First-principles data

Task: estimate the DFT-LDA result for In substituting for Zn (site 1 of 3) in Ba2PdZn4Ge3 (space group C222) (1 in 12).
Answer: density of states within about 0.4 eV of the Fermi energy 0.277 states/eV per atom

Task: estimate the AM05 result for Mn$_3$Ni$_2$ (space group P4/mmm).
Answer: density of states within about 0.2 eV of the Fermi energy 0.933 states/eV per atom, electron spin polarization in an energy window around E$_F$ -30.75 % and maximum spin magnetic moment on a single atom 3.541 Bohr magnetons

Task: estimate the mTASK result for GaAl$_2$BN$_4$(100) (space group I-4) (4.2 Å thin film).
Answer: ionisation energy 5.11 eV

Q: What does GGA-PBEsol give for IrNi$_3$Si$_2$ (space group Pmc2$_1$)?
A: The density of states within about 0.4 eV of the Fermi energy is 0.324 states/eV per atom.

Task: estimate the PBEsol+SOC result for the (111) surface of Co (space group Fm-3m) (6.0 Å film).
Answer: magnetic moment per atom 1.71 μ_B/atom

Task: estimate the HSE result for a neutral V-on-Nb antisite (next to 4 Mo and 4 Nb) in Nb2VMo (space group F-43m) (32-atom cell, from the pure elements) (remark: doubtful: it includes the strain energy of another functional's geometry).
Answer: formation energy E$_f$ 0.07 eV

Task: estimate the GGA-PBEsol result for the Mn$_{Cr}$ defect in a sheet of CrPS$_3$Te (on 1 of 6 sublattice sites).
Answer: a 7.415 Å, unit cell dimension b 11.76 Å, vertical distance between the top and bottom atoms 3.541 Å, doped-site bond distance d$_{avg}$, averaged over the 8 nearest neighbours 2.582 Å and areal strain based on area per atom -0.296 %

Task: estimate the r²SCAN result for Ag substituting for Pd in Pd2Sn3 (space group P63/mmc) (1 in 12).
Answer: density of states within about 0.4 eV of the Fermi energy 0.338 states/eV per atom

Task: estimate the HSE06+D3(BJ) result for P substituting for Se (site 2 of 3) in Ga8TeSe3S4 (space group P1) (1 in 6) (remark: doubtful: it includes the strain energy of another functional's geometry).
Answer: substitution energy E$_{sub}$ 1.89 eV

Q: What does PET-MAD-S 1.6 (machine-learned potential) give for LaTl$_5$Te$_4$ (space group C2/m)?
A: The frequency of the lowest Γ-point optical mode (negative values denote imaginary frequencies) is 22.15 cm⁻¹.

Task: estimate the r²SCAN result for the v$_{Ge}^{×}$ defect (site 13 of 14) in SnGe$_{14}$C (space group P3m1) (vs. pure elements, 48 atoms/cell).
Answer: formation energy E$_f$ 1.26 eV

Task: estimate the WC result for the Au$_{i}^{×}$ defect in BaAuIn$_3$ (space group I4mm) (calculated in a cell of 25 atoms).
Answer: density of states within about 0.4 eV of the Fermi energy 0.391 states/eV per atom